Formula, Space group, Case, Theory, Remark, Density of states within about 0.4 eV of the Fermi energy [states/eV per atom]
InGaS2, I4/mcm, "Si substituting for Ga, 1 in 8", r²SCAN+D4, -, 0.049
La₈PSn₅, "I4̄, tetragonal", "neutral lanthanum vacancy defect (VLa) (9-fold site), 28-site supercell", rev-vdW-DF2, -, 0.713
Al₁₂MoTiW₂, "Pmm2, orthorhombic", -, SOGGA, -, 0.412
Mg₂PdSc, "Cmcm, orthorhombic", "calcium dopant on a magnesium site (CaMg), 1 out of 12", GGA-PBEsol, -, 0.675
Ru₃Si₂Ta, "P4/mmm, tetragonal", -, HISS, "doubtful: the average over energy may be far from the value at the Fermi level itself, and can even change the other way", 0.386
Al₈CoZr₂, "P4/mmm, tetragonal", "neutral native zirconium interstitial (Zrᵢ), 33-site supercell", r²SCAN, -, 0.381
La₅SnZn₂, "I4/mcm, tetragonal", "neutral native lanthanum interstitial (Laᵢ), 32-site supercell", HSEsol, -, 0.747
Co₅RuTaTi, "Pmm2, orthorhombic", -, r²SCAN, -, 1.041
Si4CGe3, P-4m2, "neutral C vacancy, 64-atom cell", HSE, -, 0.103
C₅Ge₃Si₆Sn₂, "Pm, monoclinic", "neutral germanium-on-tin antisite (GeSn) (next to 3 C and 1 Ge), 32-site supercell", HSE, -, 0.126
CuGaZr, "F4̄3m, cubic", -, r²SCAN+SOC, -, 0.181
TaNbC2, R3m, "P substituting for C (site 3 of 8), 12.5% P", DFT-LDA, -, 0.369